{"formula": "LiRhF4", "sg": "Cmmm", "case": "-1.2% uniaxial strain along [010]", "xc": "r2SCAN", "volume per atom [Å³/atom]": 11.0}